DFT results

ScAuIn (P-6m2, hexagonal)
functional: r2SCAN+SOC
remark: doubtful: it includes the strain energy of another functional's geometry
formation energy: -0.67 eV per atom

Magnéli phase Ti5O9
functional: r2SCAN+rVV10
remark: doubtful: it includes the strain energy of another functional's geometry
formation energy: -3.34 eV per atom
experiment: formation enthalpy -4319.5 kJ/mol, or -3.1978 eV/atom (298 K)

Y5AuTe4 (I4/m)
functional: r²SCAN
formation energy: -1.47 eV per atom

AgAuPdSn (P3m1, trigonal)
functional: r2SCAN+D3(BJ)+SOC
remark: doubtful: it includes the strain energy of another functional's geometry
formation energy: -0.03 eV per atom

Ba2Y2LiCuSe6 (Pm, monoclinic)
functional: AM05
remark: doubtful: it includes the strain energy of another functional's geometry
formation energy: -1.68 eV per atom

Zr6C2N3O (C2/m)
functional: r²SCAN
formation energy: -1.85 eV per atom

Ti6Ga2As (P-62m, hexagonal)
functional: PET-OMAD-S (machine-learned potential)
formation energy: -0.58 eV per atom

YCuBC (P4/nmm, tetragonal)
functional: LDA
remark: doubtful: it includes the strain energy of another functional's geometry
formation energy: -0.38 eV per atom